r2SCAN run on rhombohedral In₅Bi (space group R32) finished: partial DOS of In 5s states at E_F per eV and In atom = 0.13, partial DOS of In 5p states at E_F per eV and In atom = 0.31, partial DOS of Bi 6s states at E_F per eV and Bi atom = 0.048, partial DOS of Bi 6p states at E_F per eV and Bi atom = 0.49
r2SCAN run on Ba6Au3F (space group Cmc21) finished: partial DOS of Ba 5d states at E_F per eV and Ba atom = 1.16, partial DOS of Au 5d states at E_F per eV and Au atom = 0.044, partial DOS of F 2p states at E_F per eV and F atom = 0.029
r2SCAN run on C15 TiCo₂ (space group Fd3̄m) finished: partial DOS of Ti 3d states at E_F per eV and Ti atom = 0.78, partial DOS of Co 3d states at E_F per eV and Co atom = 0.55
r2SCAN run on hexagonal Zr₉W₄B (space group P6₃/mmc) finished: partial DOS of Zr 4d states at E_F per eV and Zr atom = 0.65, partial DOS of W 5d states at E_F per eV and W atom = 0.53, partial DOS of B 2p states at E_F per eV and B atom = 0.43
r2SCAN run on triclinic Cr₂Se₃ (space group P1̄) finished: partial DOS of Cr 3d states at E_F per eV and Cr atom = 0.043, partial DOS of Se 4p states at E_F per eV and Se atom = 0.049
r2SCAN run on hexagonal Sc₂PtAl₃ (space group P6₃/mmc) finished: partial DOS of Sc 3d states at E_F per eV and Sc atom = 1.20, partial DOS of Pt 5d states at E_F per eV and Pt atom = 0.30, partial DOS of Al 3p states at E_F per eV and Al atom = 0.19
r2SCAN run on hexagonal SrMg₂In₃ (space group P6₃/mmc) finished: partial DOS of Sr 4d states at E_F per eV and Sr atom = 0.55, partial DOS of In 5s states at E_F per eV and In atom = 0.11, partial DOS of In 5p states at E_F per eV and In atom = 0.54
r2SCAN run on Co4NiPt3 (space group Immm) finished: partial DOS of Co 3d states at E_F per eV and Co atom = 0.90, partial DOS of Ni 3d states at E_F per eV and Ni atom = 0.89, partial DOS of Pt 5d states at E_F per eV and Pt atom = 0.36
r2SCAN run on OsO2 (space group Pa-3) finished: partial DOS of Os 5d states at E_F per eV and Os atom = 0.92, partial DOS of O 2p states at E_F per eV and O atom = 0.17
r2SCAN run on triclinic Bi₃MgZn₂O₈ (space group P1̄) finished: partial DOS of Bi 6s states at E_F per eV and Bi atom = 0.21, partial DOS of Bi 6p states at E_F per eV and Bi atom = 0.052, partial DOS of Zn 3d states at E_F per eV and Zn atom = 0.020, partial DOS of O 2p states at E_F per eV and O atom = 0.22
r2SCAN run on hexagonal LaPd₃PtB (space group P6/mmm) finished: partial DOS of La 5d states at E_F per eV and La atom = 0.34, partial DOS of La 4f states at E_F per eV and La atom = 0.042, partial DOS of Pd 4d states at E_F per eV and Pd atom = 0.15, partial DOS of Pt 5d states at E_F per eV and Pt atom = 0.19, partial DOS of B 2p states at E_F per eV and B atom = 0.28
r2SCAN run on tetragonal Th₃AlC₃ (space group P4/mmm) finished: partial DOS of Th 6d states at E_F per eV and Th atom = 0.24, partial DOS of Th 5f states at E_F per eV and Th atom = 0.16, partial DOS of Al 3p states at E_F per eV and Al atom = 0.23, partial DOS of C 2p states at E_F per eV and C atom = 0.17
r2SCAN+rVV10 run on orthorhombic TbTe₃ (space group Cmcm) finished: partial DOS of Tb 5d states at E_F per eV and Tb atom = 0.037, partial DOS of Te 5s states at E_F per eV and Te atom = 0.017, partial DOS of Te 5p states at E_F per eV and Te atom = 0.23
r2SCAN run on monoclinic SrAu₁₁Ga (space group C2/m) finished: partial DOS of Sr 4d states at E_F per eV and Sr atom = 0.28, partial DOS of Au 5d states at E_F per eV and Au atom = 0.072, partial DOS of Ga 4s states at E_F per eV and Ga atom = 0.083, partial DOS of Ga 4p states at E_F per eV and Ga atom = 0.40
r2SCAN run on orthorhombic LaCu₂Al₁₀ (space group Fmmm) finished: partial DOS of La 5d states at E_F per eV and La atom = 0.63, partial DOS of La 4f states at E_F per eV and La atom = 0.19, partial DOS of Cu 3d states at E_F per eV and Cu atom = 0.097, partial DOS of Al 3p states at E_F per eV and Al atom = 0.27
r2SCAN run on orthorhombic Ca₂AgGe₃ (space group Fddd) finished: partial DOS of Ca 3d states at E_F per eV and Ca atom = 0.20, partial DOS of Ag 4d states at E_F per eV and Ag atom = 0.023, partial DOS of Ge 4s states at E_F per eV and Ge atom = 0.008, partial DOS of Ge 4p states at E_F per eV and Ge atom = 0.20